HSE06-D3(BJ)//r2SCAN+rVV10 run on SiO2(101) (α-cristobalite) with a trimethylsilyl (TMS) coverage of 2.4 nm⁻², bound through O, and an OH coverage of 2.4 nm⁻², etch step (*O)Si(CH3)3 + H2O(g) → *OH + Si(CH3)3(OH)(g) (H2O breaking the last Si-O back bond), 1.63 nm² cell (remark: r2SCAN+rVV10 missed its lab check on barriers; a higher saddle may lie on the way) finished: activation energy from the adsorbed state = 1.86 eV, transition state energy with respect to the separated reactants = 1.11 eV, barrier for the reverse step, starting from the adsorbed products = 1.83 eV
HSE06 ΔSCF on r2SCAN geometries run on amorphous InGaZnO4 cooled from the melt at 270 K/ps, O atom (of a hydroxyl; neighbours Ga at 2.02 Å (which has 5 O), Zn at 2.07 Å (5 O), In at 2.23 Å (5 O); H at 0.974 Å; 0.97 Å from the defect) at interstitial H (charge +1; as a hydroxyl; nearest metals Zn at 2.6 Å, Ga at 2.7 Å, In at 2.7 Å, Zn at 2.7 Å and Zn at 2.8 Å) (remark: a learned potential made the glass; without the cell's charged background, about 0.2 eV higher per unit of positive charge) finished: O 1s core-level binding energy shift relative to the O average in the defect-free film = 1.64 eV
r2SCAN on r2SCAN+rVV10 geometries run on adsorbate-free Ru(0001), S atom (bonded to H and C, and to 2 Ru of the surface) of intact adsorbed MeSH, coverage 0.99 per nm² (remark: at best metastable, as a reacted form is lower) finished: ground-state q_Bader(S) = -0.02 e, Bader charge on S in the core-hole state, including the charge of the hole = -0.24 e, gain in QTAIM electron population of the adsorbate due to the core hole (exaggerates the charge transfer) = 0.81
PBEsol run on clean Si(001)-2×1, band of the rock of BH2 bonded to two Ge (one mode per cell) at the reacting site after the step BH3(g) → BH2* + H* (at the two atoms of one dimer (bare Ge and bare Ge)), 2.4 nm² cell (remark: not checked against measurements; the product may have lower forms) finished: IR band intensity per simulation cell (electric field along the surface normal) = 0.0 km/mol